crystal & symmetry & method & remark & average altermagnetic splitting ⟨ΔE⟩ from HSE06 [eV] \\
\hline
La2Mo2O7 & I41/a & a test of r2SCAN+U's magnetic order (no splitting calculated) & not an altermagnet & 0.000 \\